1. Cr2K2O8Sr [No. 166], neutral missing Sr atom (VSr), 52-atom cell: r2SCAN total spin magnetic moment of the cell 2 μ_B, maximum spin magnetic moment on a single atom 0.149 μ_B